Q: What does rev-vdW-DF2 give for the reaction Ir(CH2CHCHCH2)(Cp)* + O* → Ir(CH2CHCCH2)(Cp)* + OH* on Ir(211) (remark: this method missed its lab check; the barrier may be far too high, as the path may not begin at the reactant's lowest pose)?
A: The ETS − EIS, with the reactants adsorbed separately as the initial state is 1.70 eV.